MgCuO2 [P-6m2] by MACE-MPA-0 (machine-learned potential) -> lowest optical phonon frequency at Γ (imaginary shown as negative) 172.1 cm⁻¹
monoclinic W5S6Se4 [#8] by GFN1-xTB (tight binding) -> calculated Eg 1.54 eV
FeCoPtNi [Pmmm] by DFT (PBEsol) -> average volume per atom 12.0 Å3/atom
TaWN2 [Pmm2] by DFT (PBE) -> unit cell dimension a 2.893 Å, cell length b 2.919 Å, c lattice constant 5.041 Å, ρ_calc 15.32 g/cm³, avg. NN distance rNN 2.217 Å, shortest Ta–neighbor distance in the first coordination shell 2.221 Å
orthorhombic HfGeO4 [#65] by DFT (PBE) -> vt (polycrystal) 3.657 km/s, Debye temperature derived from elastic moduli 538.1 K
ZnSnO3 [C2/m], at 1.5 GPa by DFT (PBE) (remark: doubtful: the differences between the cells may be largely numerical noise or rounding) -> CBM effective mass 0.16 mₑ
orthorhombic GaAlSe3 [#74] by DFT (PBEsol) -> heat of formation -0.50 eV atom⁻¹
trigonal InGaSb2 [#156] by DFT (PBEsol) -> heat of formation -0.07 eV atom⁻¹
monoclinic Li2CS3 [#12] by SevenNet-0 (machine-learned potential) -> lowest optical phonon frequency at Γ (imaginary shown as negative) -86.10 cm⁻¹
AgCuGa2O4 [P-6m2] by PW91 (remark: doubtful) -> directional harmonic mean hole mass ⟨1/mh*⟩⁻¹ 4.815 mₑ
InGa2Al2As5 [Cm], -1% biaxial strain in the (001) plane by DFT (r2SCAN) -> calculated Eg (direct) 1.325 eV
orthorhombic ScBN2 [#33] by rev-vdW-DF2 -> CBM effective mass 0.99 mₑ